With r²SCAN+U, we obtain for AsFeMg2O6 (space group R3, rhombohedral) a vib. free energy (50 K) of 76 meV per atom, a vib. free energy (100 K) of 75 meV per atom, a vib. free energy (200 K) of 70 meV per atom, a vib. free energy (298 K) of 59 meV per atom, a vib. free energy (600 K) of -11 meV per atom and a vib. free energy (1000 K) of -158 meV per atom. Calculations on AlGa2Pd2 (space group P-3m1, trigonal) with r²SCAN yield a vib. free energy (50 K) of 30 meV per atom, a vib. free energy (100 K) of 26 meV per atom, a vib. free energy (200 K) of 6 meV per atom, a vib. free energy (298 K) of -24 meV per atom, a vib. free energy (600 K) of -160 meV per atom and a vib. free energy (1000 K) of -400 meV per atom. With r²SCAN+rVV10, we obtain for brushite (CaHPO4·2H2O) a vib. free energy (50 K) of 171 meV per atom, a vib. free energy (100 K) of 170 meV per atom, a vib. free energy (200 K) of 164 meV per atom, a vib. free energy (298 K) of 153 meV per atom, a vib. free energy (600 K) of 93 meV per atom and a vib. free energy (1000 K) of -30 meV per atom. Calculations on MnO6Sr2W (space group P21/c, monoclinic) with r²SCAN+U yield a vib. free energy (50 K) of 57 meV per atom, a vib. free energy (100 K) of 55 meV per atom, a vib. free energy (200 K) of 43 meV per atom, a vib. free energy (298 K) of 23 meV per atom, a vib. free energy (600 K) of -77 meV per atom and a vib. free energy (1000 K) of -266 meV per atom. Calculations on Ba6S8Zr (space group Fm-3m, cubic) with r²SCAN+rVV10 yield a vib. free energy (50 K) of 27 meV per atom, a vib. free energy (100 K) of 22 meV per atom, a vib. free energy (200 K) of 1 meV per atom, a vib. free energy (298 K) of -32 meV per atom, a vib. free energy (600 K) of -177 meV per atom and a vib. free energy (1000 K) of -427 meV per atom. With r²SCAN+rVV10, we obtain for C3H3N3O2 (space group P21/c, monoclinic) a vib. free energy (50 K) of 186 meV per atom, a vib. free energy (100 K) of 185 meV per atom, a vib. free energy (200 K) of 178 meV per atom, a vib. free energy (298 K) of 168 meV per atom, a vib. free energy (600 K) of 117 meV per atom and a vib. free energy (1000 K) of 11 meV per atom. With r²SCAN, we obtain for FeGa6Ge6Tb4 (space group Im-3m, cubic) a vib. free energy (50 K) of 23 meV per atom, a vib. free energy (100 K) of 18 meV per atom, a vib. free energy (200 K) of -6 meV per atom, a vib. free energy (298 K) of -42 meV per atom, a vib. free energy (600 K) of -195 meV per atom and a vib. free energy (1000 K) of -457 meV per atom. Calculations on Ag2AlBS4 (space group I-4, tetragonal) with r²SCAN yield a vib. free energy (50 K) of 49 meV per atom, a vib. free energy (100 K) of 45 meV per atom, a vib. free energy (200 K) of 29 meV per atom, a vib. free energy (298 K) of 4 meV per atom, a vib. free energy (600 K) of -112 meV per atom and a vib. free energy (1000 K) of -324 meV per atom. Calculations on AlMn3Te6 (space group Pm, monoclinic) with r²SCAN+rVV10 yield a vib. free energy (50 K) of 22 meV per atom, a vib. free energy (100 K) of 15 meV per atom, a vib. free energy (200 K) of -12 meV per atom, a vib. free energy (298 K) of -50 meV per atom, a vib. free energy (600 K) of -212 meV per atom and a vib. free energy (1000 K) of -487 meV per atom. With r²SCAN, we obtain for Mg6O8Si (space group Fm-3m, cubic) a vib. free energy (50 K) of 81 meV per atom, a vib. free energy (100 K) of 81 meV per atom, a vib. free energy (200 K) of 77 meV per atom, a vib. free energy (298 K) of 68 meV per atom, a vib. free energy (600 K) of 5 meV per atom and a vib. free energy (1000 K) of -132 meV per atom. With r²SCAN, we obtain for CuGd2KS4 (space group Cmcm, orthorhombic) a vib. free energy (50 K) of 31 meV per atom, a vib. free energy (100 K) of 27 meV per atom, a vib. free energy (200 K) of 8 meV per atom, a vib. free energy (298 K) of -22 meV per atom, a vib. free energy (600 K) of -157 meV per atom and a vib. free energy (1000 K) of -395 meV per atom. With r²SCAN, we obtain for Cu3Ho2RbS5 (space group Cmcm, orthorhombic) a vib. free energy (50 K) of 30 meV per atom, a vib. free energy (100 K) of 25 meV per atom, a vib. free energy (200 K) of 4 meV per atom, a vib. free energy (298 K) of -28 meV per atom, a vib. free energy (600 K) of -169 meV per atom and a vib. free energy (1000 K) of -415 meV per atom. Calculations on montebrasite (AlHLiO5P) with r²SCAN yield a vib. free energy (50 K) of 122 meV per atom, a vib. free energy (100 K) of 121 meV per atom, a vib. free energy (200 K) of 117 meV per atom, a vib. free energy (298 K) of 108 meV per atom, a vib. free energy (600 K) of 52 meV per atom and a vib. free energy (1000 K) of -72 meV per atom. Calculations on Ba2GaInO5 (space group Imma, orthorhombic) with r²SCAN yield a vib. free energy (50 K) of 50 meV per atom, a vib. free energy (100 K) of 47 meV per atom, a vib. free energy (200 K) of 33 meV per atom, a vib. free energy (298 K) of 10 meV per atom, a vib. free energy (600 K) of -100 meV per atom and a vib. free energy (1000 K) of -303 meV per atom. Calculations on SiTe (space group Cmc21) with r²SCAN+rVV10 yield a vib. free energy (50 K) of 38 meV per atom, a vib. free energy (100 K) of 32 meV per atom, a vib. free energy (200 K) of 11 meV per atom, a vib. free energy (298 K) of -20 meV per atom, a vib. free energy (600 K) of -156 meV per atom and a vib. free energy (1000 K) of -394 meV per atom. With r²SCAN, we obtain for B2BaO6Zr (space group R-3c, rhombohedral) a vib. free energy (50 K) of 92 meV per atom, a vib. free energy (100 K) of 90 meV per atom, a vib. free energy (200 K) of 80 meV per atom, a vib. free energy (298 K) of 64 meV per atom, a vib. free energy (600 K) of -18 meV per atom and a vib. free energy (1000 K) of -177 meV per atom. With r²SCAN+rVV10, we obtain for Ca2InLaTe4 (space group P2/m, monoclinic) a vib. free energy (50 K) of 18 meV per atom, a vib. free energy (100 K) of 10 meV per atom, a vib. free energy (200 K) of -20 meV per atom, a vib. free energy (298 K) of -61 meV per atom, a vib. free energy (600 K) of -233 meV per atom and a vib. free energy (1000 K) of -521 meV per atom. With r²SCAN+rVV10, we obtain for Ba2SiSe4 (space group P21/m) a vib. free energy (50 K) of 27 meV per atom, a vib. free energy (100 K) of 20 meV per atom, a vib. free energy (200 K) of -6 meV per atom, a vib. free energy (298 K) of -43 meV per atom, a vib. free energy (600 K) of -199 meV per atom and a vib. free energy (1000 K) of -465 meV per atom. Calculations on AgHf2O8Te (space group Cmmm, orthorhombic) with r²SCAN yield a vib. free energy (50 K) of 66 meV per atom, a vib. free energy (100 K) of 64 meV per atom, a vib. free energy (200 K) of 55 meV per atom, a vib. free energy (298 K) of 38 meV per atom, a vib. free energy (600 K) of -51 meV per atom and a vib. free energy (1000 K) of -224 meV per atom. Calculations on HP-clinoenstatite MgO3Si with r²SCAN yield a vib. free energy (50 K) of 93 meV per atom, a vib. free energy (100 K) of 93 meV per atom, a vib. free energy (200 K) of 88 meV per atom, a vib. free energy (298 K) of 78 meV per atom, a vib. free energy (600 K) of 16 meV per atom and a vib. free energy (1000 K) of -118 meV per atom. Calculations on CrGe2NaO6 (space group C2/c, monoclinic) with r²SCAN+U yield a vib. free energy (50 K) of 74 meV per atom, a vib. free energy (100 K) of 73 meV per atom, a vib. free energy (200 K) of 65 meV per atom, a vib. free energy (298 K) of 50 meV per atom, a vib. free energy (600 K) of -30 meV per atom and a vib. free energy (1000 K) of -191 meV per atom. Calculations on ε-InSe (space group P-6m2) with r²SCAN+rVV10 yield a vib. free energy (50 K) of 23 meV per atom, a vib. free energy (100 K) of 17 meV per atom, a vib. free energy (200 K) of -9 meV per atom, a vib. free energy (298 K) of -46 meV per atom, a vib. free energy (600 K) of -204 meV per atom and a vib. free energy (1000 K) of -473 meV per atom. Calculations on C8H8N2Na2O14U (space group P-1) with r²SCAN+U yield a vib. free energy (50 K) of 155 meV per atom, a vib. free energy (100 K) of 154 meV per atom, a vib. free energy (200 K) of 146 meV per atom, a vib. free energy (298 K) of 133 meV per atom, a vib. free energy (600 K) of 66 meV per atom and a vib. free energy (1000 K) of -68 meV per atom. With r²SCAN, we obtain for Ba3AlF9 (space group Pnma) a vib. free energy (50 K) of 45 meV per atom, a vib. free energy (100 K) of 42 meV per atom, a vib. free energy (200 K) of 26 meV per atom, a vib. free energy (298 K) of 1 meV per atom, a vib. free energy (600 K) of -116 meV per atom and a vib. free energy (1000 K) of -328 meV per atom. With r²SCAN, we obtain for BaInGaF6 (space group P3m1) a vib. free energy (50 K) of 40 meV per atom, a vib. free energy (100 K) of 36 meV per atom, a vib. free energy (200 K) of 17 meV per atom, a vib. free energy (298 K) of -11 meV per atom, a vib. free energy (600 K) of -138 meV per atom and a vib. free energy (1000 K) of -365 meV per atom. With r²SCAN+rVV10, we obtain for HfTe3 (space group P21/m, monoclinic) a vib. free energy (50 K) of 19 meV per atom, a vib. free energy (100 K) of 12 meV per atom, a vib. free energy (200 K) of -16 meV per atom, a vib. free energy (298 K) of -56 meV per atom, a vib. free energy (600 K) of -223 meV per atom and a vib. free energy (1000 K) of -504 meV per atom. Calculations on α-As2Cu2O7 with r²SCAN yield a vib. free energy (50 K) of 72 meV per atom, a vib. free energy (100 K) of 70 meV per atom, a vib. free energy (200 K) of 59 meV per atom, a vib. free energy (298 K) of 41 meV per atom, a vib. free energy (600 K) of -48 meV per atom and a vib. free energy (1000 K) of -221 meV per atom. Calculations on AgBaSb (space group P63/mmc, hexagonal) with r²SCAN+rVV10 yield a vib. free energy (50 K) of 15 meV per atom, a vib. free energy (100 K) of 7 meV per atom, a vib. free energy (200 K) of -24 meV per atom, a vib. free energy (298 K) of -68 meV per atom, a vib. free energy (600 K) of -246 meV per atom and a vib. free energy (1000 K) of -543 meV per atom. Calculations on CsSe3Sn (space group P-1, triclinic) with r²SCAN+rVV10 yield a vib. free energy (50 K) of 19 meV per atom, a vib. free energy (100 K) of 11 meV per atom, a vib. free energy (200 K) of -19 meV per atom, a vib. free energy (298 K) of -61 meV per atom, a vib. free energy (600 K) of -233 meV per atom and a vib. free energy (1000 K) of -522 meV per atom. Calculations on K2Cd(SeCN)4·2H2O (space group C2/c, monoclinic) with r²SCAN+rVV10 yield a vib. free energy (50 K) of 115 meV per atom, a vib. free energy (100 K) of 110 meV per atom, a vib. free energy (200 K) of 94 meV per atom, a vib. free energy (298 K) of 69 meV per atom, a vib. free energy (600 K) of -39 meV per atom and a vib. free energy (1000 K) of -231 meV per atom. With r²SCAN, we obtain for CeO3Rb2 (space group C2/m, monoclinic) a vib. free energy (50 K) of 38 meV per atom, a vib. free energy (100 K) of 34 meV per atom, a vib. free energy (200 K) of 15 meV per atom, a vib. free energy (298 K) of -13 meV per atom, a vib. free energy (600 K) of -142 meV per atom and a vib. free energy (1000 K) of -371 meV per atom. With r²SCAN+rVV10, we obtain for Cd3Zn2TeSe4 (space group Imm2) a vib. free energy (50 K) of 23 meV per atom, a vib. free energy (100 K) of 16 meV per atom, a vib. free energy (200 K) of -11 meV per atom, a vib. free energy (298 K) of -49 meV per atom, a vib. free energy (600 K) of -208 meV per atom and a vib. free energy (1000 K) of -480 meV per atom.